chalcopyrite CuAlSe2 (I-42d), holes by r²SCAN + spin-orbit coupling → thermopower at 900 K for a doping level of 1e+18 cm⁻³ 763 uV/K, thermopower at 900 K for a doping level of 1e+19 cm⁻³ 566 uV/K, thermopower at 900 K for a doping level of 1e+20 cm⁻³ 371 uV/K, thermopower at 900 K for a doping level of 1e+21 cm⁻³ 196 uV/K
bertrandite (Be4Si2O7(OH)2), n-type conduction by HSE06 + spin-orbit coupling → thermopower at 900 K for a doping level of 1e+18 cm⁻³ -553 uV/K, thermopower at 900 K for a doping level of 1e+19 cm⁻³ -356 uV/K, thermopower at 900 K for a doping level of 1e+20 cm⁻³ -171 uV/K
AgNO2 (Imm2), free holes by r²SCAN + spin-orbit coupling (remark: The undoped crystal's own electrons and holes change the coefficient by 10 μV/K or more up to 10¹⁸ per cm³ at 900 K, and the second set's often at heavier doping and lower temperature too. Those values hang on the gap, and on giving electrons and holes the same relaxation time. r2SCAN usually makes a gap too narrow. HSE06 gives these bands a gap of 2.65 eV) → thermopower at 900 K for a doping level of 1e+18 cm⁻³ 775 uV/K, thermopower at 900 K for a doping level of 1e+19 cm⁻³ 614 uV/K, thermopower at 900 K for a doping level of 1e+20 cm⁻³ 417 uV/K, thermopower at 900 K for a doping level of 1e+21 cm⁻³ 227 uV/K
rhombohedral PrZnPO, n-type conduction by r²SCAN + spin-orbit coupling → thermopower at 900 K for a doping level of 1e+18 cm⁻³ -729 uV/K, thermopower at 900 K for a doping level of 1e+19 cm⁻³ -531 uV/K, thermopower at 900 K for a doping level of 1e+20 cm⁻³ -334 uV/K, thermopower at 900 K for a doping level of 1e+21 cm⁻³ -141 uV/K
Ag3Hg2In3Te8 (P-4), free holes by HSE06 + spin-orbit coupling → thermopower at 900 K for a doping level of 1e+18 cm⁻³ 26 uV/K, thermopower at 900 K for a doping level of 1e+19 cm⁻³ 375 uV/K, thermopower at 900 K for a doping level of 1e+20 cm⁻³ 208 uV/K, thermopower at 900 K for a doping level of 1e+21 cm⁻³ 75 uV/K
Bi2TiO5 (Cmc2_1), n-type conduction by r²SCAN + spin-orbit coupling → thermopower at 900 K for a doping level of 1e+18 cm⁻³ -612 uV/K, thermopower at 900 K for a doping level of 1e+19 cm⁻³ -415 uV/K, thermopower at 900 K for a doping level of 1e+20 cm⁻³ -225 uV/K, thermopower at 900 K for a doping level of 1e+21 cm⁻³ -80 uV/K
AgGeBO4 (I-4), free holes by HSE06 + spin-orbit coupling → thermopower at 900 K for a doping level of 1e+18 cm⁻³ 850 uV/K, thermopower at 900 K for a doping level of 1e+19 cm⁻³ 651 uV/K, thermopower at 900 K for a doping level of 1e+20 cm⁻³ 453 uV/K, thermopower at 900 K for a doping level of 1e+21 cm⁻³ 253 uV/K
Li2ZrTeO6 (R3), n-type conduction by HSE06 + spin-orbit coupling → thermopower at 900 K for a doping level of 1e+18 cm⁻³ -700 uV/K, thermopower at 900 K for a doping level of 1e+19 cm⁻³ -502 uV/K, thermopower at 900 K for a doping level of 1e+20 cm⁻³ -307 uV/K, thermopower at 900 K for a doping level of 1e+21 cm⁻³ -131 uV/K
HfBe5 (P6/mmm), free holes by r²SCAN + spin-orbit coupling (remark: The undoped crystal's own electrons and holes change the coefficient by 10 μV/K or more up to 10²¹ per cm³ at 300 K, up to 10²¹ at 600 K and up to 10²¹ at 900 K, and the second set's often at heavier doping and lower temperature too. Those values hang on the overlap, and on giving electrons and holes the same relaxation time. HSE06 gives these bands no gap) → thermopower at 900 K for a doping level of 1e+18 cm⁻³ 17 uV/K, thermopower at 900 K for a doping level of 1e+19 cm⁻³ 17 uV/K, thermopower at 900 K for a doping level of 1e+20 cm⁻³ 17 uV/K, thermopower at 900 K for a doping level of 1e+21 cm⁻³ 20 uV/K
rock-salt HfC, n-type conduction by r²SCAN + spin-orbit coupling (remark: The undoped crystal's own electrons and holes change the coefficient by 10 μV/K or more up to 10²¹ per cm³ at 300 K, up to 10²¹ at 600 K and up to 10²¹ at 900 K, and the second set's often at heavier doping and lower temperature too. Those values hang on the overlap, and on giving electrons and holes the same relaxation time. r2SCAN can close a real gap. HSE06 gives these bands no gap) → thermopower at 900 K for a doping level of 1e+18 cm⁻³ -24 uV/K, thermopower at 900 K for a doping level of 1e+19 cm⁻³ -24 uV/K, thermopower at 900 K for a doping level of 1e+20 cm⁻³ -24 uV/K, thermopower at 900 K for a doping level of 1e+21 cm⁻³ -27 uV/K
tetragonal BiOI (P4/nmm), holes by r²SCAN + spin-orbit coupling → thermopower at 900 K for a doping level of 1e+18 cm⁻³ 808 uV/K, thermopower at 900 K for a doping level of 1e+19 cm⁻³ 613 uV/K, thermopower at 900 K for a doping level of 1e+20 cm⁻³ 415 uV/K, thermopower at 900 K for a doping level of 1e+21 cm⁻³ 220 uV/K
Sr2YSbO6 (P21/c), holes by r²SCAN + spin-orbit coupling (remark: The holes are so heavy that they may hop rather than move in bands, which the calculation assumes) → thermopower at 900 K for a doping level of 1e+18 cm⁻³ 914 uV/K, thermopower at 900 K for a doping level of 1e+19 cm⁻³ 716 uV/K, thermopower at 900 K for a doping level of 1e+20 cm⁻³ 517 uV/K, thermopower at 900 K for a doping level of 1e+21 cm⁻³ 320 uV/K
AgBS2 (R3c), n-type conduction by r²SCAN + spin-orbit coupling → thermopower at 900 K for a doping level of 1e+18 cm⁻³ -764 uV/K, thermopower at 900 K for a doping level of 1e+19 cm⁻³ -566 uV/K, thermopower at 900 K for a doping level of 1e+20 cm⁻³ -368 uV/K, thermopower at 900 K for a doping level of 1e+21 cm⁻³ -169 uV/K
Cu2MgSnSe4 (P-42m), n-type conduction by r²SCAN + spin-orbit coupling (remark: The undoped crystal's own electrons and holes change the coefficient by 10 μV/K or more up to 10¹⁹ per cm³ at 300 K, up to 10²⁰ at 600 K and up to 10²⁰ at 900 K, and the second set's often at heavier doping and lower temperature too. Those values, of which some even have their sign reversed, hang on the overlap, and on giving electrons and holes the same relaxation time. r2SCAN can close a real gap. HSE06 gives these bands a gap of 0.40 eV) → thermopower at 900 K for a doping level of 1e+18 cm⁻³ -11 uV/K, thermopower at 900 K for a doping level of 1e+19 cm⁻³ -16 uV/K, thermopower at 900 K for a doping level of 1e+20 cm⁻³ -54 uV/K
CuCdAlS3 (Cm), electrons by HSE06 + spin-orbit coupling → thermopower at 900 K for a doping level of 1e+18 cm⁻³ -448 uV/K, thermopower at 900 K for a doping level of 1e+19 cm⁻³ -255 uV/K, thermopower at 900 K for a doping level of 1e+20 cm⁻³ -98 uV/K
α-SrGe(PO4)2, free holes by HSE06 + spin-orbit coupling → thermopower at 900 K for a doping level of 1e+18 cm⁻³ 773 uV/K, thermopower at 900 K for a doping level of 1e+19 cm⁻³ 575 uV/K, thermopower at 900 K for a doping level of 1e+20 cm⁻³ 378 uV/K, thermopower at 900 K for a doping level of 1e+21 cm⁻³ 186 uV/K
CaMoO4 (C2/m), n-type conduction by r²SCAN + spin-orbit coupling → thermopower at 900 K for a doping level of 1e+18 cm⁻³ -745 uV/K, thermopower at 900 K for a doping level of 1e+19 cm⁻³ -547 uV/K, thermopower at 900 K for a doping level of 1e+20 cm⁻³ -349 uV/K, thermopower at 900 K for a doping level of 1e+21 cm⁻³ -160 uV/K
scheelite-type RbReO4, n-type conduction by HSE06 + spin-orbit coupling → thermopower at 900 K for a doping level of 1e+18 cm⁻³ -800 uV/K, thermopower at 900 K for a doping level of 1e+19 cm⁻³ -602 uV/K, thermopower at 900 K for a doping level of 1e+20 cm⁻³ -404 uV/K, thermopower at 900 K for a doping level of 1e+21 cm⁻³ -213 uV/K
AgPSe3F6 (C2/m), n-type conduction by HSE06 + spin-orbit coupling → thermopower at 900 K for a doping level of 1e+18 cm⁻³ -737 uV/K, thermopower at 900 K for a doping level of 1e+19 cm⁻³ -538 uV/K, thermopower at 900 K for a doping level of 1e+20 cm⁻³ -341 uV/K, thermopower at 900 K for a doping level of 1e+21 cm⁻³ -154 uV/K
Nb(S2)(P2S6) (Cmce), free holes by r²SCAN + spin-orbit coupling (remark: The undoped crystal's own electrons and holes change the coefficient by 10 μV/K or more up to 10¹⁸ per cm³ at 900 K, and the second set's often at heavier doping and lower temperature too. Those values hang on the gap, and on giving electrons and holes the same relaxation time. r2SCAN usually makes a gap too narrow. HSE06 gives these bands a gap of 2.25 eV; The holes are so heavy that they may hop rather than move in bands, which the calculation assumes) → thermopower at 900 K for a doping level of 1e+18 cm⁻³ 660 uV/K, thermopower at 900 K for a doping level of 1e+19 cm⁻³ 511 uV/K, thermopower at 900 K for a doping level of 1e+20 cm⁻³ 311 uV/K, thermopower at 900 K for a doping level of 1e+21 cm⁻³ 87 uV/K
β-SnSe (Cmcm), n-type conduction by HSE06 + spin-orbit coupling → thermopower at 900 K for a doping level of 1e+18 cm⁻³ -75 uV/K, thermopower at 900 K for a doping level of 1e+19 cm⁻³ -308 uV/K, thermopower at 900 K for a doping level of 1e+20 cm⁻³ -174 uV/K
Ge4SeS3 (P-1), free holes by HSE06 + spin-orbit coupling → thermopower at 900 K for a doping level of 1e+18 cm⁻³ 707 uV/K, thermopower at 900 K for a doping level of 1e+19 cm⁻³ 510 uV/K, thermopower at 900 K for a doping level of 1e+20 cm⁻³ 316 uV/K, thermopower at 900 K for a doping level of 1e+21 cm⁻³ 142 uV/K
PtSeO3 (P2_1/m), free holes by HSE06 + spin-orbit coupling → thermopower at 900 K for a doping level of 1e+18 cm⁻³ 808 uV/K, thermopower at 900 K for a doping level of 1e+19 cm⁻³ 610 uV/K, thermopower at 900 K for a doping level of 1e+20 cm⁻³ 412 uV/K, thermopower at 900 K for a doping level of 1e+21 cm⁻³ 216 uV/K
BaSc2F8 (C2/m), free holes by HSE06 + spin-orbit coupling (remark: The holes are so heavy that they may hop rather than move in bands, which the calculation assumes) → thermopower at 900 K for a doping level of 1e+18 cm⁻³ 848 uV/K, thermopower at 900 K for a doping level of 1e+19 cm⁻³ 650 uV/K, thermopower at 900 K for a doping level of 1e+20 cm⁻³ 452 uV/K, thermopower at 900 K for a doping level of 1e+21 cm⁻³ 250 uV/K